Simulation summary

GGA-PBEsol run on wurtzite Al0.67Sc0.33N with La on 8.33% of the cation sites, (0001) film at +3% biaxial strain, one quasi-random Al28Sc16La4N48 cell, lowest unconstrained path found for polarization reversal in 48 formula units (remark: not checked against measurements) finished: ferroelectric switching barrier = 36.0 meV per formula unit
transition-state theory on r2SCAN+rVV10 run on α-quartz SiO2(0001) with a geminal silanol density of 9.7 × 10^14 OH/cm², etch step (*O)SiF3 + HF(g) → *OH + SiF4(g) (HF breaking the last Si-O back bond, with a neighbouring group of the surface as the proton's relay; once the site has reacted with 1 HF), periodic surface cell, 1.44 nm² in area (remark: this method missed its lab check on barriers; a higher saddle may lie on the way) finished: common logarithm of the reaction frequency per free site in s⁻¹ at 25 °C, gas supplied at 1 Torr = -5.3, common logarithm of the reaction frequency per free site in s⁻¹ at 250 °C, gas supplied at 1 Torr = -2.6, common logarithm of the reaction frequency per free site in s⁻¹ at 600 °C, gas supplied at 1 Torr = -1.1, log10 k (k in s⁻¹) at 25 °C, starting from the adsorbed state = -4.7, log10 k (k in s⁻¹) at 250 °C, starting from the adsorbed state = 2.2, log10 k (k in s⁻¹) at 600 °C, starting from the adsorbed state = 5.8
HSE06 on r2SCAN+rVV10 geometries run on Ca-Si co-doped wurtzite AlN with 4.17% Ca and 4.17% Si on the cation sites, fully relaxed, one Al44Ca2Si2N48 SQS, lowest unconstrained polarization switching pathway found for 48 f.u. (remark: not checked against measurements) finished: ferroelectric switching barrier = 85.3 meV per formula unit
HSE06 + transition-state theory with a kT/h prefactor run on threefold-coordinated Ga atom with one dangling bond and three N neighbours, near the interface between Al2O3 and Al0.25Ga0.75N(0001), 0.9 Å into the Al0.25Ga0.75N from interface 1, the Ga face, (0001), of Al0.25Ga0.75N against Al2O3, total charge 0, reaction: Ga-H + HF → Ga-F + H2 (remark: one path at one site in one model; an end point may not be fully relaxed; not checked against measurements) finished: log10(k_forward [s⁻¹]), ZPE included, at 125 °C = 9.4, log10(k_forward [s⁻¹]), ZPE included, at 400 °C = 11.1
ωB97M-V//r2SCAN+rVV10 with a CCSD(T) cluster correction run on H-passivated Si(001)-(2×1), reaction Si3H8(g) + H* → Si2H5* + SiH4(g) (exchange with a surface group; the molecule's Si atom gives one of its own H atoms to the leaving group, and takes the surface's) at a surface Ge atom next to Si, slab model with a 2.36 nm² lateral cell (remark: not checked against measurements) finished: adsorption energy of the reactant before it reacts (negative values mean binding) = -0.60 eV, reaction energy from separated reactants to separated products = -0.63 eV, energy of reaction from isolated reactants to adsorbed products, before any product desorbs = -0.89 eV, E_des of the gaseous product = 0.26 eV
RPBE ΔSCF on r2SCAN+rVV10 geometries run on clean C54 TiSi2(001) surface, F atom (in C4F5; bonded to C; F-C 1.36 Å; one of 4 alike) of reacted octafluorocyclobutane (split into F (on Ti), C4F5 (on Ti) and 2 × F (on Si and Ti)), coverage 0.64 × 10¹⁴ cm⁻² (remark: its lab check passed, but had no case like this; the thin slab distorts; the surface is metastable, as it has a lower form; other products may be lower) finished: binding energy of the F 1s photoemission line (zero at the Fermi level, calibrated using one measured line) = 686.57 eV
r2SCAN with HSE06 band edges run on α-Si3N4, Hf-on-Si substitution, Wyckoff 6c, CN = 4 (N), d_avg = 1.74 Å (remark: such peaks were too low in GaN) finished: peak photon energy emitted if hole capture by the -1 charge state is radiative = 4.05 eV
PBE0-D3(BJ)//ωB97X-D3(BJ) run on the gas-phase dissociative ionization e⁻ + As(CF3)2 → As(CF3) + CF3⁺ + 2 e⁻ (remark: not checked against measurements) finished: 0 K thermochemical limit for the reaction = 11.46 eV
CCSD(T)//PBE0-D3(BJ) run on gas-phase reaction HfCl3(OtBu) → HfCl3 + OtBu (remark: not checked against measurements) finished: bond-breaking enthalpy at 298 K = 542.6 kJ mol⁻¹
RPBE//rev-vdW-DF2 run on N adlayer on the Si-terminated CoSi2(111) surface, slab area 1.12 × 10⁻¹⁴ cm² per cell (remark: not checked against measurements; the surface itself rearranges; lies above a mixture of thinner and denser layers in rev-vdW-DF2; may be far too high, as forms that rebuild the surface were set aside) finished: average formation energy per adsorbate with respect to N2 gas, 8.1 adsorbates/nm² = 0.42 eV, average formation energy per adsorbate with respect to N2 gas, 9.9 adsorbates/nm² = 0.17 eV
rev-vdW-DF2 run on Cu(cyclo[CCHCHCHCH]) adsorbed on Al-terminated θ-CuAl2(001) (remark: this method missed its lab check) finished: formation energy referenced to solid Cu and gas-phase CH4 and H2 = 5.51 eV
LAK on r2SCAN geometries run on underdense amorphous InGaZnO4 of density 5.53 g/cm³, O atom (bonded to 2 Ga and 1 Zn; 2.77 Å from the defect) at interstitial H (charge -1; as a hydroxyl; nearest metals Zn at 2.5 Å, Ga at 2.6 Å, In at 2.7 Å, Zn at 2.8 Å and Ga at 3.0 Å) (remark: such values missed their lab check; a learned potential made the glass; the structure isn't a minimum in HSE06; metals trap two of the electrons, and in HSE06 such forms are almost never as stable as charge +1; includes a lasting rearrangement of the glass) finished: nuclear quadrupole coupling constant C_Q of ¹⁷O = 4.68 MHz
ωB97M-V//ωB97X-D3(BJ) run on gas-phase reaction GeFCl3⁻ → GeFCl2 + Cl⁻ (remark: not checked against measurements) finished: reaction energy for dissociation at 0 K = 2.17 eV
r2SCAN+rVV10 on rescaled rev-vdW-DF2 geometries run on O in place of one N atom 4.3 Å below the TiN(100) surface (remark: the same calculation in rev-vdW-DF2 missed its lab check on pure metals; run without spin, though it may be magnetic) finished: substitution energy (O taken from gaseous H2O minus H2, N returned to gaseous NH3 minus 3/2 H2) = -0.08 eV
ωB97M-V//ωB97X-D3(BJ) run on dissociative electron capture by gaseous SeF5 to give SeF4⁻ and atomic fluorine (remark: not checked against measurements) finished: 0 K thermochemical limit for the reaction = -1.05 eV
LDA run on polar Pca2₁ HfO2 with cation-site fractions of 12.5% Al and 12.5% Nb, cell and ions relaxed to zero stress, single Hf24Al4Nb4O64 SQS cell (remark: not checked against measurements; uncertain, as one strain is very soft) finished: isotropic aggregate bulk modulus, (K_V + K_R)/2 = 188 GPa, shear modulus G (VRH) = 97 GPa
transition-state theory on rev-vdW-DF2//r2SCAN+rVV10 (no better than guessing on published processes) run on bare Si(100), with buckled dimers (p(2×2)) versus methylated amorphous SiO2 (a model of SiOCH), with 2.8 Si-CH3 and 1.4 OH per nm², initial uptake of BCl3 with no inhibitor, precursor partial pressure 10 Pa (remark: this method missed its lab check on sticking probabilities; first steps on ideal surfaces, not a film's selectivity; one patch of a glass that a learned potential made; the limits are for a further step that takes 1 s or no time; the slab may have a lower form; this approach missed its lab check on selectivity; uptake on bare Si may be too high) finished: lower limit of log₁₀[r_uptake(bare Si)/r_uptake(SiOCH)] at 500 °C = 2.3, lower limit of log₁₀[r_uptake(bare Si)/r_uptake(SiOCH)] at 600 °C = 0.6, upper bound on log₁₀[r_uptake(bare Si)/r_uptake(SiOCH)] at T = 500 °C = 5.0, upper bound on log₁₀[r_uptake(bare Si)/r_uptake(SiOCH)] at T = 600 °C = 4.8
r2SCAN molecular dynamics run on adsorbate-free Cu(110), recoil ejection of Cu from the surface, topmost Cu, 7-fold coordinated to Cu atoms of the surface, recoiling along the outward normal with an initial 4.723 eV, lateral cell area 0.72 nm², 0 K, single MD trajectory finished: pull-back force on Cu at 14.92 fs = 1.48 eV/Å, pull-back force on Cu at 30.73 fs = 1.67 eV/Å, pull-back force on Cu at 45.58 fs = 1.72 eV/Å, pull-back force on Cu at 66.41 fs = 1.42 eV/Å, pull-back force on Cu at 87.26 fs = 1.07 eV/Å, pull-back force on Cu at 118.49 fs = 0.79 eV/Å
ωB97M-V//ωB97X-D3(BJ) run on gas-phase dissociation 1,2,4,5-C6H2F4⁺ → C6HF4 (SMILES Fc1[c]c(F)c(F)cc1F) + H⁺, parent molecule: 1,2,4,5-tetrafluorobenzene (remark: not checked against measurements) finished: reaction energy for dissociation at 0 K = 9.40 eV
HSE06 on r2SCAN+rVV10 geometries run on Pca2₁ HfO2, (111) film, -2% biaxial strain, homogeneous switching with exchange of the polar and spacer layers (remark: not checked against measurements) finished: ferroelectric switching barrier = 54.7 meV per formula unit
RPBE//r2SCAN+rVV10 run on initially bare Al(100), after adsorbing 12.6 H per nm², 1.27 nm² cell (remark: r2SCAN+rVV10 missed its lab check on level shifts) finished: work function = 4.11 eV, work function shift with respect to the unmodified surface = -0.13 eV
PBEsol on r2SCAN+rVV10 geometries run on T-phase (P42/nmc) Hf0.5Zr0.5O2 (112) film with 4 layers of metal ions and vacuum on both sides, clean slab, Hf and Zr on alternating planes, indexed to a 3.6 × 3.6 × 5.2 Å bulk cell (remark: not checked against measurements) finished: relative energy of the parent bulk polymorph, referenced to bulk monoclinic P21/c = 106.6 meV per cation
transition-state theory on r2SCAN+rVV10 run on Pt(111) (clean surface), MoCl5 adsorbed on a full inhibitor layer of bis(dimethylamino)dimethylsilane (bound by SiMe2(NMe2)2 → SiC6H17N2* + ½ H2; 1.2 per nm²), less one molecule per cell,, 1.67 nm² of surface per supercell (remark: not checked against measurements; with estimated vibrations) finished: Arrhenius parameter E_a of molecular desorption at 400 °C = 3.54 eV, lg(A/s⁻¹) for desorption of the undissociated molecule, T = 400 °C = 18.2, base-10 logarithm of the rate constant for desorption of the intact molecule in s⁻¹ at 250 °C = -16.0, base-10 logarithm of the rate constant for desorption of the intact molecule in s⁻¹ at 400 °C = -8.3, base-10 logarithm of the rate constant for desorption of the intact molecule in s⁻¹ at 550 °C = -3.5
B2GP-PLYP-D3(BJ)//ωB97X-D3(BJ) run on gas-phase dissociative electron attachment e⁻ + MoO2Cl2(py) → MoO2Cl(py)⁻ + Cl, py: pyridine (remark: not checked against measurements) finished: 0 K thermochemical limit for the reaction = 2.05 eV